Simulation summary

Ga2Te3 in Cc
functional: PBEsol
V/N: 30.4 Å³/atom

Au3VSe4 in P-43m
functional: SevenNet-l3i5 (machine-learned potential)
V/N: 31.2 Å³/atom

NiYb in Pnma, (0 1 0) surface, 5.8 Å thick
functional: PBEsol
remark: doubtful
E_surf: 1.36 J m⁻²

ZrAgZnSn in Pmmm, neutral Zr vacancy defect, 32 atoms/cell
functional: r2SCAN
average displacement of first-nearest-neighbor atoms away from the defect site: -0.094 Å
maximum displacement of a host atom from its unrelaxed position: 0.129 Å

NbMo2SSe5 in Cm
functional: LDA
density of states within about 0.2 eV of the Fermi energy: 0.382 states/eV per atom

PbCdOCl2 in P21/c, (001) surface, 8.9 Å film
functional: PBEsol
CBM depth below vacuum: 4.21 eV

RbAuTe in P63/mmc, Ba-on-Rb substitution, site fraction 1/8
functional: BEEF-vdW
remark: doubtful
ΔE_sub: -0.77 eV

Fe3O4 in I41/amd, Si-on-Fe substitution (4-fold site), site fraction 1/12
functional: r2SCAN
spin polarization around the Fermi energy: -99.90 %
total spin moment ms of the cell: 50 μ_B
maximum atom-resolved spin moment: 4.036 μ_B